DFT results

- molybdenum disilicide (I4/mmm, No. 139), cobalt-for-molybdenum substitution: DFT (PBEsol) (remark: not checked against measurements; it's magnetic in only some functionals) formation energy relative to that of Co's most stable site (extreme Mo-rich limit, where a native defect costs no energy) 3.30 eV, formation energy relative to that of Co's most stable site (extreme Si-rich limit, where a native defect costs no energy) 0.00 eV, formation energy relative to that of Co's most stable site (chemical potentials midway between their two extremes) 0.00 eV
- Ni2Al3 (P-3m1), interstitial Co: RPBE (remark: not checked against measurements; it's magnetic in only some functionals) formation energy relative to that of Co's most stable site (extreme Ni-rich limit, where a native defect costs no energy) 0.00 eV, formation energy relative to that of Co's most stable site (extreme Al-rich limit, where a native defect costs no energy) 0.77 eV, formation energy relative to that of Co's most stable site (chemical potentials midway between their two extremes) 0.33 eV